DFT results

[DFT (PBEsol)] Sr2PbTiO6 in P4mm: density = 6.204 g/cm³, mean distance to the nearest neighbour = 2.089 Å, lattice constant a = 3.913 Å, lattice constant c = 9.201 Å, shortest distance from Pb to another atom = 2.100 Å
[SevenNet-0 (machine-learned potential)] ordered CoGe0.25Si0.75 in R3: volume = 11.2 Å³ per atom
[r2SCAN+D3(BJ)] ordered WSnS2.5Te1.5 in P3m1: density of states within about 0.4 eV of the Fermi level = 0.218 states/eV per atom
[LDA+U] ordered Cd0.5Zn0.5Mn2O4 in F222: net moment = 0.00 μB per atom
[PET-OMAD-S (machine-learned potential)] Y3Sc2InN6 in P3m1: lowest optical phonon at the zone centre (negative if imaginary) = 74.19 cm⁻¹
[DFT (r2SCAN)] CdPbSTe in R3m: volume = 27.2 Å³ per atom
[MACE-MPA-0+D3(BJ) (machine-learned potential)] MgAl2S2Se2 in R-3m, (0001) biaxial strain, ε = -2.4%: energy relative to the unstrained cell = 10.08 meV/atom, mean in-plane stress, positive in tension = -3.169 GPa
[DFT (r2SCAN)] cubic perovskite BaMoO3 in Pm-3m, P = 20 GPa (remark: without LO-TO splitting): top optical phonon = 669 cm⁻¹
[DFT (PBE)] PtAs2 in Pnnm: elastic Debye temperature = 326.2 K [experiment: PtAs2 (Pa-3): Debye temperature 325 K (approximate)]
[DFT (PBEsol)] ordered Cd0.5Zn0.5WO4 in P2, (100) biaxial strain, ε = +1.6%: volume = 11.9 Å³ per atom
[SevenNet-0 (machine-learned potential)] ordered Mg2Hf0.5Ti0.5O4 in P2221, (001) biaxial strain, ε = +2.4%: energy relative to the unstrained cell = 7.507 meV/atom, mean in-plane stress, positive in tension = 4.247 GPa
[GFN1-xTB (tight binding)] WMo2VS8 in Imm2 (remark: doubtful: it relaxed to a cell whose proportions differ from the given one's by over 8%): density of states within about 0.4 eV of the Fermi level = 0.393 states/eV per atom
[DFT (PBE)] diamond (carbon) (remark: doubtful: it includes the strain energy of another functional's geometry): energy relative to the R-3 structure = -820.1 meV/atom
[DFT (PBEsol)] B5P3As2 in R3m, ε_[0001] = -3%, uniaxial (remark: without LO-TO splitting): top optical phonon = 834 cm⁻¹
[DFT (PBEsol)] KLaSiS4 in P21/m, (001) biaxial strain, ε = -1.2% (remark: doubtful): hole mass (harmonic mean over directions) = 0.591 m_e
[DFT (PBE)] MnFe2Pd3 in P2/m: density of states within about 0.2 eV of the Fermi level = 0.612 states/eV per atom, spin polarisation near the Fermi level = -51.35 %, largest spin moment on one atom = 3.659 μB